Calculated properties

* a-SiO₂ (4.1 OH/nm²), band of the O-H stretch of hydrogen-bonded OH bonded to Si (the 2nd highest in wavenumber of 3 such; one mode per cell) at the reacting site after the step O-H* + SiMe3(OMe) → O-SiMe2(OMe)* + CH4, simulation cell of 1.5 nm²: rev-vdW-DF2 (remark: not checked against measurements; one small patch, and a learned potential made the glass; the product may have lower forms) infrared intensity (per cell, field normal to the surface) 0.8 km/mol